Computed values

Calculations on a Zn_Si-Liᵢ pair in diamond cubic Si (space group Fd3̄m) (C3v-symmetric defect, net charge -1) with PBEsol at r2SCAN's lattice yield a length of the Li–Zn bond at the defect center in a supercell of 64 lattice sites with single-k-point sampling of 2.340 angstrom. Calculations on the gas-phase dissociative ionization e⁻ + Nb(NtBu)(OH)3 → Nb(NtBu)(OH)2⁺ + OH + 2 e⁻ with r2SCAN-D4//ωB97X-D3(BJ) (remark: not checked against measurements) yield a 0 K thermochemical threshold energy of 11.67 eV. Calculations on an O atom (bonded to 2 H, and to Al of the surface) of intact adsorbed H2O on pristine Al(111) (adsorption density 0.91 nm⁻²) with r2SCAN+rVV10 yield an oxygen–hydrogen bond length of 0.97 angstrom, a d(O–Al_surf) of 2.09 angstrom and a height along the surface normal, measured from the adsorbate-free slab's topmost heavy atom of 2.3 angstrom. Calculations on the gas-phase reaction Ti(N(CH3)2)4 → Ti(N(CH3)2)3 + N(CH3)2 with optB88-vdW//PBE0-D3(BJ) (remark: not checked against measurements) yield a reaction enthalpy at 298 K of 341.2 kJ/mol. With optB88-vdW//rev-vdW-DF2, we obtain for the surface reaction CH₃CC_ads → CH₂CC_ads + H_ads on single-crystal Mo(110) (remark: not checked against measurements) a reaction energy with each species adsorbed separately of 0.20 eV. Calculations on (Ca, Sn)-codoped w-GaN with Ca on 12.5% and Sn on 12.5% of cation sites (unstressed, disorder represented by a single Ga₃₆Ca₆Sn₆N₄₈ quasirandom cell) with HSE06 hybrid DFT (remark: not checked against measurements) yield a static dielectric tensor component ε11 = ε22 at constant strain (3 ∥ c) of 10.27 and an ε33^S (static) of 11.41. With transition-state theory on rev-vdW-DF2//r2SCAN+rVV10, we obtain for the reaction O-H* + Ru(EtCp)(NC4H4) → O-Ru(EtCp)* + pyrrole (Ru(EtCp)(NC4H4) = (ethylcyclopentadienyl)(pyrrolyl)ruthenium) on amorphous SiO₂ film surface with an areal OH density of 4.1/nm² (1.45 nm² supercell, gas pressure 10 Pa) (remark: this method missed its lab check on sticking probabilities; a lower path may exist; one patch of a glass that a learned potential made; the slab has a lower form) an Arrhenius activation energy for reaction from the adsorbed state (250 °C) of 1.01 eV, a log10 k_fwd (k_fwd in s⁻¹, adsorbed reactant) at 250 °C of 2.9, a log10 of the reverse rate constant in s⁻¹ at 250 °C of 9.6 and a base-10 logarithm of the reactive sticking coefficient, 250 °C of -5.6. Calculations on adsorbed O₂ on the Si₀.₅Ge₀.₅(100)-2×1 surface with singly H-terminated dimers (one H per dimer atom) (molecularly adsorbed at 0.82 per nm²) with r2SCAN+rVV10 (remark: one random arrangement of the alloy; at best metastable, as a reacted form is lower in r2SCAN+rVV10; a bond of the surface opens) yield a shortest O(adsorbate)-Si(surface) bond length of 1.70 angstrom and a largest-magnitude change in O-O bond length on adsorption (signed) of 0.304 angstrom.